formula & space group & case & theory & remark & result \\
\hline
Gd2YbMg2 & No. 139 & - & GGA-PBE & - & net magnetic moment 0.00 μB per atom \\
quadruple perovskite CaCu3Mn4O12 & - & - & GGA-PBE & - & formation energy -1.49 eV per atom \\
Li4PrZnSb3 & No. 160 & - & r²SCAN+rVV10 & 4f levels left out & computed band gap 0.16 eV \\
K2ZnI4 & Cmcm & - & HSE06 & - & computed band gap 4.09 eV \\
TlLaTe2 & Fm-3m & - & HSE06 & - & computed band gap 1.04 eV \\
Ba2CuZrO5 & No. 123 & - & GGA-PBEsol & the magnetic order is undecided & net magnetic moment 0.11 μB per atom \\
Cs2NaScCl6 & R-3m & - & r²SCAN+rVV10 & - & density 3.16 g/cm³; energy above competing phases 13 meV/atom; cohesive energy 3.94 eV/atom \\
Fe2IrSi & No. 216 & double counting: fixed, kelvin: 600 & PBEsol+DMFT at 600 K with a fixed double counting, paramagnetic & - & paramagnet's gap by DMFT 0.0 eV; paramagnet's largest lasting local moment along one axis by DMFT 2.6 μB; largest instantaneous local moment along one axis by DMFT 2.76 μB \\